Computed values

rhombohedral LaYScAlO₆ (R3); r2SCAN; average volume per atom 11.8 Å3/atom